- 5L MoSe2 with AbA-BcB-CaC-AbA-CaC stacking, stacking sequence read from the bottom up, capital letters denote anions: HSE06-D3(BJ) on r²SCAN+rVV10 geometries (remark: not checked against measurements) electrostatic potential step (vacuum above minus below) -95.9 mV, out-of-plane 2D polarization (positive upward) -0.849 pC/m
- AbC CbA-stacked ZrSSe/ZrSe2 heterobilayer with ZrSSe on top, ordered Se-Zr-S from the bottom, site order bottom to top, uppercase = anion, coherently strained layers: optB86b-vdW (remark: not checked against measurements) electrostatic potential step (vacuum above minus below) 65.4 mV
- a bilayer of GaSe-type In2SSe (Se-In-In-S from the bottom) on GaSe-type In2SSe (S-In-In-Se from the bottom) in AbbA BccB stacking, sites lettered from the bottom, anions in capitals: rev-vdW-DF2 (remark: not checked against measurements) electrostatic potential step (vacuum above minus below) -15.9 mV, interlayer shear mode of rigid layers 13.3 cm-1, interlayer breathing mode of rigid layers 24.6 cm-1, mean electrostatic potential at the upper layer's atoms minus the lower's -15.2 mV
- a bilayer of GaSe-type Ga2SSe (Se-Ga-Ga-S from the bottom) on SnS2 midway between AbC AccA and AbC BaaB stacking, sites lettered from the bottom, anions in capitals, strained to a common lattice: HSE06-D3(BJ) on r²SCAN+rVV10 geometries (remark: not checked against measurements) electrostatic potential step (vacuum above minus below) -195.3 mV
- a bilayer of PtSSe (Se-Pt-S from the bottom) on H-MoTe2 in AbA CaB stacking, sites lettered from the bottom, anions in capitals, strained to a common lattice: HSE06-D3(BJ) on r²SCAN+rVV10 geometries (remark: not checked against measurements) electrostatic potential step (vacuum above minus below) -805.4 mV
- AbC BaC-stacked HfSSe on HfS2, with HfSSe ordered Se-Hf-S from the bottom, site order bottom to top, uppercase = anion, coherently strained layers: optB86b-vdW (remark: not checked against measurements) electrostatic potential step (vacuum above minus below) -71.7 mV, interlayer shear mode of rigid layers 12.7 cm-1, interlayer breathing mode of rigid layers 29.5 cm-1
- ZrSSe (S-Zr-Se from the bottom) on SnSe2 bilayer with the top layer displaced halfway from the AbC AcB toward the AbC BaC stacking, site order bottom to top, uppercase = anion, coherently strained layers: rev-vdW-DF2 (remark: not checked against measurements) electrostatic potential step (vacuum above minus below) -110.3 mV
- SnSSe (S-Sn-Se from the bottom) on PtSe2 bilayer in AbC AbC stacking, site order bottom to top, uppercase = anion, coherently strained layers: optB86b-vdW (remark: not checked against measurements) electrostatic potential step (vacuum above minus below) 276.6 mV, interlayer shear mode of rigid layers 22.2 cm-1, interlayer breathing mode of rigid layers 25.7 cm-1
- bilayer of PtSSe (S-Pt-Se from the bottom) midway between AbC AcB and AbC BaC stacking, stacking sequence read from the bottom up, capital letters denote anions: rev-vdW-DF2 (remark: not checked against measurements) electrostatic potential step (vacuum above minus below) 1181.8 mV
- bilayer of GaSe-type GaInS2 (S-Ga-In-S from the bottom) on SnSe2 in AbC CaaC stacking, site order bottom to top, uppercase = anion, coherently strained layers: HSE06-D3(BJ) on r²SCAN+rVV10 geometries (remark: not checked against measurements) electrostatic potential step (vacuum above minus below) -321.8 mV
- bilayer of GaSe-type GaInSe2 (Se-Ga-In-Se from the bottom) on SnSe2 in AbC AccA stacking, site order bottom to top, uppercase = anion, coherently strained layers: rev-vdW-DF2 (remark: not checked against measurements) electrostatic potential step (vacuum above minus below) -92.5 mV, interlayer shear mode of rigid layers 14.1 cm-1, interlayer breathing mode of rigid layers 25.7 cm-1
- a parallel bilayer of GaSe-type AlTe in AbbA BccB stacking, sites lettered from the bottom, anions in capitals: HSE06-D3(BJ) on r²SCAN+rVV10 geometries (remark: not checked against measurements) electrostatic potential step (vacuum above minus below) -19.1 mV
- PtSSe (S-Pt-Se from the bottom) on PtS2 bilayer in AbC AbC stacking, site order bottom to top, uppercase = anion, coherently strained layers: optB86b-vdW (remark: not checked against measurements) electrostatic potential step (vacuum above minus below) 682.3 mV, interlayer shear mode of rigid layers 31.0 cm-1, interlayer breathing mode of rigid layers 28.3 cm-1
- HfSSe (S-Hf-Se from the bottom) on ZrS2 bilayer in AbC AbC stacking, site order bottom to top, uppercase = anion, coherently strained layers: rev-vdW-DF2 (remark: not checked against measurements) electrostatic potential step (vacuum above minus below) 23.9 mV, interlayer shear mode of rigid layers 18.5 cm-1, interlayer breathing mode of rigid layers 36.5 cm-1
- bilayer of boron phosphide on MoSSe (S-Mo-Se from the bottom) in AbA Cb stacking, site order bottom to top, uppercase = anion, coherently strained layers: optB86b-vdW (remark: not checked against measurements) electrostatic potential step (vacuum above minus below) 940.6 mV, interlayer shear mode of rigid layers 28.3 cm-1, interlayer breathing mode of rigid layers 57.0 cm-1
- AbC CbA-stacked SnSSe/ZrS2 heterobilayer with SnSSe on top, ordered S-Sn-Se from the bottom, site order bottom to top, uppercase = anion, coherently strained layers: optB86b-vdW (remark: not checked against measurements) electrostatic potential step (vacuum above minus below) 418.1 mV
- a bilayer of GaSe-type Ga2SSe (Se-Ga-Ga-S from the bottom) on HfS2 in AbC BaaB stacking, sites lettered from the bottom, anions in capitals, strained to a common lattice: rev-vdW-DF2 (remark: not checked against measurements) electrostatic potential step (vacuum above minus below) -267.9 mV, interlayer shear mode of rigid layers 11.0 cm-1, interlayer breathing mode of rigid layers 28.3 cm-1
- antiparallel bilayer of H-WTe2 on SnS2 midway between AbC AcA and AbC BaB stacking, site order bottom to top, uppercase = anion, coherently strained layers: HSE06-D3(BJ) on r²SCAN+rVV10 geometries (remark: not checked against measurements; rough, as the gap is nearly or fully closed) electrostatic potential step (vacuum above minus below) 39.9 mV
- an antiparallel bilayer of MgBr2 on HfSe2 in AbC AcB stacking, sites lettered from the bottom, anions in capitals, strained to a common lattice: rev-vdW-DF2 (remark: not checked against measurements) electrostatic potential step (vacuum above minus below) 133.1 mV, interlayer shear mode of rigid layers 14.3 cm-1, interlayer breathing mode of rigid layers 29.6 cm-1
- GaSe/ZrSSe van der Waals heterostructure with GaSe below and ZrSSe above, AbbA CbA stacked, ZrSSe sequence S-Zr-Se from the bottom, site order bottom to top, uppercase = anion, coherently strained layers: optB86b-vdW (remark: not checked against measurements) electrostatic potential step (vacuum above minus below) -91.3 mV, interlayer shear mode of rigid layers 16.1 cm-1, interlayer breathing mode of rigid layers 30.3 cm-1
- bilayer of MoSiGeN4 (N-Ge-N-Mo-N-Si-N from the bottom) on MoSi2N4 in AbBcBbA BaAcAaB stacking, site order bottom to top, uppercase = anion, coherently strained layers: HSE06-D3(BJ) on r²SCAN+rVV10 geometries (remark: not checked against measurements) electrostatic potential step (vacuum above minus below) 656.3 mV
- a bilayer of H-WSTe (S-W-Te from the bottom) on H-WSTe (Te-W-S from the bottom) in AbA BcB stacking, sites lettered from the bottom, anions in capitals: HSE06-D3(BJ) on r²SCAN+rVV10 geometries (remark: not checked against measurements) electrostatic potential step (vacuum above minus below) -70.3 mV
- bilayer of BiTeCl (Te-Bi-Cl from the bottom) on BiTeCl (Cl-Bi-Te from the bottom) in AcB CaB stacking, stacking sequence read from the bottom up, capital letters denote anions: HSE06-D3(BJ) on r²SCAN+rVV10 geometries (remark: not checked against measurements) electrostatic potential step (vacuum above minus below) -31.4 mV
- a bilayer of GaSe-type Ga2SeTe (Se-Ga-Ga-Te from the bottom) in AbbA BccB stacking, sites lettered from the bottom, anions in capitals: optB86b-vdW (remark: not checked against measurements) electrostatic potential step (vacuum above minus below) 623.9 mV, interlayer shear mode of rigid layers 13.7 cm-1, interlayer breathing mode of rigid layers 23.2 cm-1